DFT results

Task: estimate the r2SCAN result for HgAl4 (Pmmn).
Answer: net magnetization 0.00 μB per atom

Q: What does RPBE give for RbBa4O4 (I4/m, tetragonal) (compare: mixture)?
A: The electronic band gap from the Hammer–Hansen–Nørskov (RPBE) functional is 0.00 eV.

Q: What does HSE06 give for GdSc3S6 (P21/m, monoclinic)?
A: The calculated direct gap Eg^dir is 1.43 eV.

Q: What does HSE06 give for Mg38GeO40 (Pm, monoclinic)?
A: The ΔHf is -2.75 eV/atom.

Q: What does PBEsol give for TiPtGa (P63/mmc)?
A: The calculated VBM–CBM gap is 0.00 eV.

Task: estimate the r2SCAN result for Hf3NbC3N (Pm-3m, cubic).
Answer: shear modulus 205 GPa and Young's modulus E 491 GPa

Q: What does r2SCAN give for La3CSb(103) surface (Pnma, orthorhombic)?
A: The vacuum work function is 2.83 eV.

Task: estimate the r2SCAN result for LiMnAl2 (P4/mmm).
Answer: ΔHf -0.21 eV/atom

Task: estimate the r2SCAN result for Gd3HfO5N (Cmc21, orthorhombic).
Answer: calculated VBM–CBM gap 2.34 eV

Q: What does r²SCAN, from the Fermi surface give for Ta3Co2Ni4 (I4/mmm, tetragonal)?
A: The ⟨ħω_p⟩ is 2.96 eV.

Task: estimate the r²SCAN+U+rVV10 result for KMoReO7 (Cmc21, orthorhombic).
Answer: ρ_calc 4.91 g cm⁻³ and energy relative to competing phases 30 meV per atom

Task: estimate the HSE06 result for Ba3Si6O12N2 (Cm, monoclinic).
Answer: calculated direct gap Eg^dir 5.26 eV

Task: estimate the r²SCAN+U result for SnV2O7 (Pa-3, cubic).
Answer: net magnetization 0.00 μB per atom

Task: estimate the r²SCAN+rVV10 result for GdAg8Hg15ZnB7Se32 (P1, triclinic).
Answer: shear modulus 12 GPa and Young's modulus E 34 GPa

Task: estimate the r2SCAN result for MnFeSi2Te2 (C2/m) (elements: Fe and Mn).
Answer: lowest Fe–Mn antisite pair formation energy 1.24 eV

Task: estimate the HSE06 result for Li2Mo3Se4 (P-1).
Answer: calculated direct gap Eg^dir 2.07 eV and calculated electronic band gap Eg with SOC included 1.92 eV

Task: estimate the r²SCAN+U result for MnGa3Al4O12 (P-1, triclinic).
Answer: V/N 9.2 A^3/atom

Task: estimate the r2SCAN result for Rb2BaAu4 (R-3m, rhombohedral).
Answer: V/N 38.9 A^3/atom

Q: What does r²SCAN+rVV10 give for HgCd3In8Se16 (P-4m2, tetragonal)?
A: The V/N is 26.4 A^3/atom.

Q: What does the study of doping limits (r²SCAN, against HSE06's band edges) give for BaCuSF (P4/nmm, tetragonal)?
A: The depth of the n-type pinning level below the bottom of the conduction band is 1.86 eV, the VBM-referenced Fermi energy at the hole-doping limit is -0.56 eV and the larger of the n-type and p-type doping limits is 1.86 eV.

Q: What does r2SCAN give for SrLa4Al6O16 (Pm, monoclinic)?
A: The ΔHf is -3.43 eV/atom.

Q: What does r²SCAN+U+rVV10 give for Ni2V4MoO15 (C2/m)?
A: The calculated electronic band gap Eg with SOC included is 2.57 eV.

Task: estimate the r²SCAN+rVV10 result for Li2CdSe2 (P42/nmc).
Answer: V/N 22.1 A^3/atom

Task: estimate the r²SCAN, with faces that a learned potential relaxed and DFT didn't result for NaLi2In4Rh5F30 (P-3).
Answer: 5 nm particle formation energy from slabs optimized with a machine learning potential rather than DFT -2.274 eV/atom